Q: What does PBEsol+DMFT give for the (110) surface of monoclinic Sr₂Mn₂SnO₈ (strontium manganese tin oxide) (space group C2/m) (5.2 Å thick film)?
A: The largest long-lived d-shell local moment in the paramagnetic state is 2.898 μB and the maximum instantaneous local moment of a d shell is 3.112 μB.

Q: What does PBEsol+DMFT give for a thin film exposing the (10-10) face of FeCo₄Pt intermetallic (approx. thickness 10 Å, Mn instead of the outermost Co)?
A: The largest long-lived d-shell local moment in the paramagnetic state is 3.823 μB and the maximum instantaneous local moment of a d shell is 3.927 μB.

Task: estimate the PBEsol+DMFT result for a neutral Zr vacancy in tetragonal ZrMnRh₂ intermetallic (space group P4/mmm) (calculated in a cell of 32 atoms) (remark: not the ground state).
Answer: largest long-lived d-shell local moment in the paramagnetic state 4.016 μB and maximum instantaneous local moment of a d shell 4.111 μB

Task: estimate the PBEsol+DMFT result for the (100) surface of monoclinic Fe₃Pt₂Ni intermetallic (space group C2/m) (12.8 Å thick film).
Answer: largest long-lived d-shell local moment in the paramagnetic state 2.678 μB and maximum instantaneous local moment of a d shell 2.869 μB

Q: What does PBEsol+DMFT give for L21 GaCo₂Fe?
A: The largest long-lived d-shell local moment in the paramagnetic state is 2.603 μB and the maximum instantaneous local moment of a d shell is 2.803 μB.

Q: What does PBEsol+DMFT give for Cr substituting for Mn in Sc2TiMnSi2 (space group P-4m2) (1 in 4)?
A: The largest long-lived d-shell local moment in the paramagnetic state is 1.661 μB and the maximum instantaneous local moment of a d shell is 2.556 μB.

Q: What does PBEsol+DMFT give for a neutral Ni-on-Co antisite in CoPd2Ni2 (space group I4/mmm) (25-atom cell)?
A: The largest long-lived d-shell local moment in the paramagnetic state is 1.845 μB and the maximum instantaneous local moment of a d shell is 1.973 μB.

Q: What does PBEsol+DMFT give for trigonal Ti₃InS₆ (titanium indium sulfide) (space group P-3m1)?
A: The largest long-lived d-shell local moment in the paramagnetic state is 0.148 μB and the maximum instantaneous local moment of a d shell is 1.490 μB.

Task: estimate the PBEsol+DMFT result for a Mn dopant on a Fe site in orthorhombic RbFe₂Te₃ (rubidium iron telluride) (space group C222₁) (substitution level 1/8).
Answer: largest long-lived d-shell local moment in the paramagnetic state 3.849 μB and maximum instantaneous local moment of a d shell 3.962 μB

Task: estimate the PBEsol+DMFT result for trigonal FeCo₃ intermetallic (space group P-3m1).
Answer: largest long-lived d-shell local moment in the paramagnetic state 0.637 μB, maximum instantaneous local moment of a d shell 1.892 μB and m*/m_band 1.879

Q: What does PBEsol+DMFT give for a Bi dopant on an Al site in B2 AlRu (space group Pm-3m) (substitution level 1/16)?
A: The largest long-lived d-shell local moment in the paramagnetic state is 0.125 μB and the maximum instantaneous local moment of a d shell is 1.404 μB.

Q: What does PBEsol+DMFT give for ScRuIn (space group I4mm)?
A: The largest long-lived d-shell local moment in the paramagnetic state is 0.058 μB and the maximum instantaneous local moment of a d shell is 1.472 μB.

Task: estimate the PBEsol+DMFT result for an Al dopant on a Fe site in hexagonal Sr₂FeGa₃ intermetallic (space group P6₃/mmc) (substitution level 1/6) (remark: not the ground state).
Answer: largest long-lived d-shell local moment in the paramagnetic state 1.708 μB and maximum instantaneous local moment of a d shell 2.269 μB

Task: estimate the PBEsol+DMFT result for the (001) surface of Y3Fe4Ga4 (space group I-43m) (7.3 Å film).
Answer: largest long-lived d-shell local moment in the paramagnetic state 1.278 μB, maximum instantaneous local moment of a d shell 2.118 μB and m*/m_band 2.010

Q: What does PBEsol+DMFT give for a Cr dopant on a Cu site in stannite-type SnZnCu₂S₄ (substitution level 1/8)?
A: The largest long-lived d-shell local moment in the paramagnetic state is 4.656 μB and the maximum instantaneous local moment of a d shell is 4.694 μB.

Task: estimate the PBEsol+DMFT result for the (100) surface of Co4Ni5 (space group I4/mmm) (7.4 Å film).
Answer: largest long-lived d-shell local moment in the paramagnetic state 1.454 μB, maximum instantaneous local moment of a d shell 1.840 μB and m*/m_band 3.070

Q: What does PBEsol+DMFT give for a neutral Ni-on-Al antisite defect in orthorhombic RuNiGaAl intermetallic (space group Pmmm) (calculated in a cell of 32 atoms)?
A: The largest long-lived d-shell local moment in the paramagnetic state is 0.331 μB and the maximum instantaneous local moment of a d shell is 1.405 μB.

Task: estimate the PBEsol+DMFT result for a thin film exposing the (0001) face of RuIr₂Co₂ intermetallic (thickness: approx. 10 Å, indexing: ordered cell, substitution: Ag for outermost Ir).
Answer: largest long-lived d-shell local moment in the paramagnetic state 0.707 μB, maximum instantaneous local moment of a d shell 1.613 μB and m*/m_band 1.920

Task: estimate the PBEsol+DMFT result for ZrTiTa2N4 (space group Pmm2).
Answer: largest long-lived d-shell local moment in the paramagnetic state 0.137 μB and maximum instantaneous local moment of a d shell 1.440 μB

Q: What does PBEsol+DMFT give for a neutral Fe vacancy (14-fold site) in Fe6Al2B (space group P-62m) (27-atom cell)?
A: The largest long-lived d-shell local moment in the paramagnetic state is 1.831 μB and the maximum instantaneous local moment of a d shell is 2.332 μB.

Q: What does PBEsol+DMFT give for monoclinic HfTiMo₂N₄ (hafnium titanium molybdenum nitride) (space group C2/m)?
A: The largest long-lived d-shell local moment in the paramagnetic state is 0.147 μB, the maximum instantaneous local moment of a d shell is 1.664 μB and the m*/m_band is 1.167.

Q: What does PBEsol+DMFT give for a neutral Ta vacancy in hexagonal TaFeB₄ (tantalum iron boride) (space group P6/mmm) (calculated in a cell of 24 atoms)?
A: The largest long-lived d-shell local moment in the paramagnetic state is 0.395 μB and the maximum instantaneous local moment of a d shell is 1.712 μB.

Q: What does PBEsol+DMFT give for tetragonal Zr₅TiIr₂ intermetallic (space group P-4m2)?
A: The largest long-lived d-shell local moment in the paramagnetic state is 0.255 μB, the maximum instantaneous local moment of a d shell is 1.621 μB and the m*/m_band is 1.052.

Task: estimate the PBEsol+DMFT result for tetragonal AgCr₄MnSe₈ (silver chromium manganese selenide) (space group I-4m2).
Answer: largest long-lived d-shell local moment in the paramagnetic state 4.315 μB and maximum instantaneous local moment of a d shell 4.380 μB